r2SCAN+rVV10 run on amorphous InGaZnO4 with 6.9 OH per nm², band of the bend of OH bonded to two Zn (one mode per cell) at the reacting site after the step O-H* + WF6 → O-WF5* + HF, 1.2 nm² cell (remark: not checked against measurements; one small patch, and a learned potential made the glass; the product may have lower forms) finished: infrared intensity I⊥ (per cell, field perpendicular to the surface plane) = 0.2 km/mol
r2SCAN+rVV10 run on uncovered (110) face of molybdenum, band of the scissor of CH2 bonded to two Mo and O (one mode per cell) at the reacting site after the step OMe* → H2C=O* + H* (earlier: OMe is adsorbed alone), 1.1 nm² cell (remark: not checked against measurements; the product may have lower forms) finished: infrared intensity I⊥ (per cell, field perpendicular to the surface plane) = 2.7 km/mol
r2SCAN+rVV10 run on clean Si(111)-2 × 2 bearing adatoms, band of the antisymmetric deformation of BH3 bonded to Si (2 modes per cell) at the reacting site after the step B2H6(g) → BH3* + BH3(g) (at an adatom and the nearest rest atom (bare Si and bare Si)), 1.5 nm² cell (remark: not checked against measurements; the product may have lower forms) finished: infrared intensity I⊥ (per cell, field perpendicular to the surface plane) = 0.0 km/mol
r2SCAN+rVV10 run on α-cristobalite SiO₂(101) surface with 4.9 single silanol groups per nm², band of the bend of OH bonded to Si (mixed with the Si-O stretch of OH bonded to Si; motion of the slab's own bonds; 5 modes per cell) at the reacting site after the step O-MoOCl3* + NH3 → O-MoOCl2(NH2)* + HCl (earlier: MoOCl4 binds at O-H and loses Cl as HCl), 1.6 nm² cell (remark: not checked against measurements; the product may have lower forms) finished: infrared intensity I⊥ (per cell, field perpendicular to the surface plane) = 85 km/mol
DFT-PBEsol run on β-Si₃N₄(0001) with NH₂ and NH coverages of 6.0 and 6.0 nm⁻², band of the antisymmetric N-H stretch of hydrogen-bonded NH2 bonded to Si (one mode per cell) at the reacting site after the step N-H* + RuCp2 → N-Ru(C5H5)* + CpH, 1.5 nm² cell (remark: not checked against measurements; the product may have lower forms; rough, from few k-points) finished: integrated IR absorption intensity per cell, summed over both in-plane polarisations = 390 km/mol
DFT-PBEsol run on hydroxylated monoclinic HfO2(-111), with 2.3 terminal OH and 2.3 bridging OH per nm², band of the bend of OH bonded to three Hf (mixed with the antisymmetric Mo-O stretch of O bonded to Hf and Mo; motion of the slab's own bonds; the lower in wavenumber of 2 such; one mode per cell) at the reacting site after the step O-H* + O-MoO2Cl* → (O)2MoO2* + HCl (earlier: MoO2Cl2 binds at O-H and loses Cl as HCl), 1.3 nm² cell (remark: not checked against measurements; other bonds also changed, which the equation doesn't show; the product may have lower forms; less sure, as it couples to atoms that were held) finished: infrared intensity I⊥ (per cell, field perpendicular to the surface plane) = 0.7 km/mol
r2SCAN+rVV10 run on Si₀.₅Ge₀.₅(100) with OH bonded to each dimer's Si and H bonded to its Ge, alternating from side to side along the dimer row, band of the O-H stretch of OH bonded to Si (3 modes per cell) at the reacting site before the step O-H* + SiMe3(NMe2) → O-SiMe3* + HNMe2, 1.2 nm² cell (remark: not checked against measurements; one random arrangement of the alloy) finished: infrared intensity I⊥ (per cell, field perpendicular to the surface plane) = 47 km/mol
r2SCAN+rVV10 run on hydroxylated alpha-Al₂O₃ (0001) carrying 15.3 × 10¹⁴ bridging OH/cm², band of the antisymmetric Hf-O stretch of O bonded to two Al and Hf (mixed with the bend of OH bonded to two Al; skeletal bend at Al bonded to six O; the lower in wavenumber of 2 such; one mode per cell) at the reacting site after the step O-H* + (O)2HfCl2* → (O)3HfCl* + HCl (earlier: HfCl4 binds at O-H and loses Cl as HCl, then the grafted group loses Cl as HCl to another O-H), 1.4 nm² cell (remark: not checked against measurements; the product may have lower forms; less sure, as it couples to atoms that were held) finished: infrared intensity I⊥ (per cell, field perpendicular to the surface plane) = 2.6 km/mol
r2SCAN+rVV10 run on uncovered (111) face of iridium, band of the antisymmetric deformation of CH3 bonded to Ir (mixed with the umbrella of CH3 bonded to N; antisymmetric deformation of CH3 bonded to Si; 2 modes per cell) at the reacting site after the step SiMe3* → SiMe2* + Me* (earlier: SiMe3(NMe2) dissociates at its bond to NMe2), 1.0 nm² cell (remark: not checked against measurements; the product may have lower forms) finished: infrared intensity I⊥ (per cell, field perpendicular to the surface plane) = 1.3 km/mol
r2SCAN+rVV10 run on AlN(101̄0) passivated with one NH₂ group on every outermost Al and one H atom on every outermost N, band of the Al-N stretch of NH2 bonded to Al (one mode per cell) at the reacting site after the step N-H* + SiMe3(NMe2) → N-SiMe3* + HNMe2, 0.9 nm² cell (remark: not checked against measurements; the product may have lower forms) finished: infrared intensity I⊥ (per cell, field perpendicular to the surface plane) = 22 km/mol